Computed values

Calculations on ScSi2 [No. 225] with RPA@r2SCAN yield an energy relative to the Cmcm structure of 638.7 meV/atom.
Calculations on FeCo9Pd2 [No. 156] with PET-OMat-S (machine-learned potential) yield a bulk modulus of 153 GPa.
Calculations on TiNiCuAl [No. 164] with DFT-PBEsol yield a volume of 13.3 Å³ per atom.
With DFT-PBEsol, we obtain for ordered Ga0.625Al0.375P [No. 38] (-1% uniaxial strain parallel to [001]) a theoretical smallest direct gap of 1.368 eV.
Calculations on CuFeCl3Br [No. 1] with DFT-r2SCAN yield an energy of formation of -0.93 eV per atom.
Calculations on Fe2Sb3 [No. 167] ((0001) biaxial strain, ε = +0.75%) with DFT-HSE06 yield a density of states within about 0.2 eV of the Fermi level of 0.305 states/eV per atom, a spin polarisation near the Fermi level of 13.25 % and a largest spin moment on one atom of 3.075 μB.
Experimentally, HfN (B1, Fm-3m) has a formation enthalpy of -88.2 kcal/mol, or -1.91 eV/atom (298 K). Calculations on HfN [No. 194] (initial symmetry P63/mmc) with DFT-HSE06 yield an energy of formation of -1.75 eV per atom.
Calculations on WSi3C4 [R3m] with DFT (LDA) (remark: doubtful: it includes the strain energy of another functional's geometry) yield an energy of formation of 0.02 eV per atom.
Calculations on ordered In0.5Ga0.5P0.5Sb0.5 [No. 156] with DFT (LDA) yield an energy of formation of -0.17 eV per atom.
Calculations on SnSi8C [No. 160] with GFN1-xTB (tight binding) yield a density of states within about 0.2 eV of the Fermi level of 0.222 states/eV per atom.
Calculations on C16H8O3 [No. 19] with r2SCAN+rVV10 (remark: doubtful) yield a hole mass (harmonic mean over directions) of 5.424 m_e.
Calculations on YAlGeO5 [Pbam] with DFT-r2SCAN (remark: doubtful) yield a hole mass (harmonic mean over directions) of 1.739 m_e.
With DFT-PBEsol, we obtain for LaZn3Al [No. 107] a density of states within about 0.2 eV of the Fermi level of 0.440 states/eV per atom.
Calculations on Nb2BiS6 [No. 12] with DFT-r2SCAN yield a volume of 23.6 Å³ per atom.
With PET-OMat-S (machine-learned potential), we obtain for Nb2Ti3N5 [No. 187] an energy of formation of -1.37 eV per atom.
Calculations on Ba2TiSnO6 [Fm-3m] with HSEsol yield a theoretical band gap of 4.45 eV.
With PET-OMat-S (machine-learned potential), we obtain for TaRh2Al5 [No. 139] a lowest optical phonon at the zone centre (negative if imaginary) of 105.6 cm⁻¹.
With DFT-PBEsol, we obtain for Pb3SnTe4 [C2/m] (-1% biaxial strain in the (001) plane) an energy relative to the unstrained cell of 1.874 meV/atom and a mean in-plane stress, positive in tension of -0.914 GPa.
Calculations on tetragonal SrSnO3 (6 GPa) with HSE06+BSE yield a reflectance at 589 nm of 11.18 % and a refractive index at 589 nm of 2.005.
Calculations on Ba2FeNbO6 [No. 123] (P4/mmm atomic arrangement with 33% mixed pairs) with PBEsol+DMFT yield a largest lasting moment of a d shell in the paramagnet of 4.577 μB and a largest instantaneous moment of a d shell of 4.623 μB.
Calculations on Fe2PtAu3Ir2 [No. 47] with MACE-MPA-0 (machine-learned potential) yield a volume of 15.4 Å³ per atom.
With vdW-DF2, we obtain for CuSbF6 [No. 148] a density of states within about 0.4 eV of the Fermi level of 0.329 states/eV per atom, a spin polarisation near the Fermi level of -24.95 % and a largest spin moment on one atom of 0.134 μB.
With SCAN+rVV10, we obtain for GeSi12C [No. 160] (remark: doubtful: it includes the strain energy of another functional's geometry) an energy of formation of 0.15 eV per atom.
Calculations on W2MoNi [No. 225] with EAM (force field) yield a bulk modulus of 268 GPa.
With DFT (LDA), we obtain for SrAg2SeTe [P3m1] an energy of formation of -0.77 eV per atom.
With r2SCAN+rVV10, we obtain for LuCr2AlO6 [No. 146] (remark: doubtful) a hole mass (harmonic mean over directions) of 4.942 m_e.
Calculations on Mo3VTe8 [Pmm2] with DFT (LDA) yield a density of states within about 0.4 eV of the Fermi level of 0.447 states/eV per atom and a largest spin moment on one atom of 0.000 μB.
Calculations on ordered Sn0.375Ge0.625Te [No. 8] with DFT-HSE06 (remark: doubtful: it includes the strain energy of another functional's geometry) yield an energy of formation of -0.11 eV per atom.
Calculations on C20H8N2S4 [No. 14] (1 GPa) with HSE06+D3 yield a theoretical band gap of 2.62 eV.
With DFT-HSE06, we obtain for TaMo15 [No. 221] ((001) biaxial strain, ε = +1.5%) a volume of 15.9 Å³ per atom.
Calculations on high-pressure clinoenstatite (MgSiO3) [No. 15] with r2SCAN+rVV10 (remark: doubtful) yield a hole mass (harmonic mean over directions) of 2.609 m_e.
Calculations on ordered Ba0.5Sr0.5SnH6 [No. 166] with DFT-HSE06 yield a theoretical band gap of 1.97 eV.